First-principles data

With r2SCAN+rVV10, we obtain for the (11-20) surface of TiCrAlC in P-6m2 (film 7.3 angstroms in thickness) (remark: doubtful) a work function φ of 3.70 eV.

Calculations on the (001) surface of YSc2Te4 in C2/m (19.2 Å film) with HSE03 yield a work function φ of 4.62 eV.

With r2SCAN+SOC, we obtain for the (10-11) surface of Ru2Rh in P-3m1 (film 9.2 angstroms in thickness) a work function φ of 4.84 eV.

Calculations on the (100) surface of GdAu2Si2 in I4/mmm (4.2 Å film) with DFT (PBEsol) yield a work function φ of 4.33 eV.

With DFT (r2SCAN), we obtain for the (110) surface of Zr6N5 in C2/m (film 4.6 angstroms in thickness) a work function φ of 3.42 eV.

With DFT (PBEsol), we obtain for a film, in (10-10) orientation, of AuCu5 (film thickness ca. 12 Å, Miller–Bravais indices {11-20} in the hexagonal parent, Ni substitution at the outermost Cu positions) a work function φ of 4.74 eV.

With DFT (r2SCAN), we obtain for the (101) surface of YB2C2 in I4/mcm (12.7 Å film) a work function φ of 3.08 eV.

Calculations on the (110) surface of Pt4PdZn5 in P4/mmm (film 4.0 angstroms in thickness) with r2SCAN+SOC yield a work function φ of 4.81 eV.

Calculations on the (110) surface of Ta5Mo3 in P4/mmm (film 11.4 angstroms in thickness) with BEEF-vdW yield a work function φ of 4.82 eV.

Calculations on a film, in (001) orientation, of Au6Cu5In (~13 Å thick ({110} of the parent cubic lattice), outermost Au replaced by Ni) with hybrid DFT (HSE06) yield a work function φ of 4.51 eV.

With r2SCAN+D3(BJ), we obtain for a 2D sheet of Co2AsTe2 in P63/mmc (layer count 4) a work function φ of 4.77 eV.

With DFT (r2SCAN), we obtain for the (110) surface of RuSn in Pm-3m (4.5 Å film) a work function φ of 4.62 eV.

Calculations on a film, in (110) orientation, of Ti4CuZn (ca. 10 Å thick) with DFT (r2SCAN) (remark: doubtful: the cells may be in different spin or electronic states, so their differences needn't come from the stated change) yield a work function φ of 4.14 eV.

Calculations on the (110) surface of PtGaAl4 in I41/amd (film 4.2 angstroms in thickness) with r2SCAN+SOC yield a work function φ of 4.55 eV.

With hybrid DFT (HSE06), we obtain for the (001) surface of IrSbAs in P21/c (film 11.7 angstroms in thickness) a work function φ of 4.72 eV.

With OFR2, we obtain for the (100) surface of NiTi in Pnma (film 10.2 angstroms in thickness) a work function φ of 3.23 eV.

Calculations on a film, in (100) orientation, of MgSnP (about 9 Å thick, orientation given in the ordered crystal's axes, with calcium in place of the outermost magnesium) with mTASK yield a work function φ of 1.91 eV.

With DFT (r2SCAN), we obtain for the (110) surface of VPd in P4/mmm (5.6 Å film) a work function φ of 4.52 eV.

With hybrid DFT (HSE06), we obtain for the (110) surface of Y5Te in P4/mmm (film 10.7 angstroms in thickness) a work function φ of 2.81 eV.

With r2SCAN+D3(BJ), we obtain for a 2D sheet of MnRuSe2 in P-4m2 (layer count 1) (remark: doubtful) a work function φ of 4.47 eV.

With DFT (PBEsol), we obtain for the (010) surface of AuSn3Sb in P21/c (film 6.7 angstroms in thickness) a work function φ of 4.22 eV.

With DFT (r2SCAN), we obtain for the (001) surface of WIr8 in I4/mmm (film 3.8 angstroms in thickness) a work function φ of 5.57 eV.

With DFT (r2SCAN), we obtain for the (110) surface of Nb4Mn5Al in P4/mmm (6.4 Å film) (remark: doubtful) a work function φ of 4.42 eV.

With r2SCAN+SOC, we obtain for the (010) surface of Ti3Mo2Pt in Cmmm (13.2 Å film) a work function φ of 4.31 eV.

Calculations on the (100) surface of LaPd2SbP in P4/nmm (film 6.7 angstroms in thickness) with hybrid DFT (HSE06) yield a work function φ of 4.08 eV.

Calculations on the (110) surface of Fe8Zn in I4/mmm (film 11.9 angstroms in thickness) with DFT (PBEsol) yield a work function φ of 4.92 eV.

With r2SCAN+D3(BJ)+SOC, we obtain for the (101) surface of LaCu2Zn4 in I4/mmm (film 8.0 angstroms in thickness) a work function φ of 4.48 eV.

Calculations on the (010) surface of TaMo in C2/m (film 4.5 angstroms in thickness) with DFT (PBEsol) yield a work function φ of 4.59 eV.

Calculations on the (10-11) surface of GeSb2Te4 in R-3m (7.3 Å film) with DFT (PBEsol) yield a work function φ of 4.56 eV.

Calculations on the (010) surface of Sc5SbSe4 in Immm (film 9.7 angstroms in thickness) with r2SCAN+SOC yield a work function φ of 3.11 eV.

With optPBE-vdW, we obtain for the (010) surface of NiCo2Se4 in C2/m (film 7.1 angstroms in thickness) a work function φ of 5.21 eV.

With BLYP, we obtain for a film, in (100) orientation, of Fe7Ni3 (~13 Å thick ({110} of the parent cubic lattice), outermost Fe replaced by Co) a work function φ of 3.84 eV.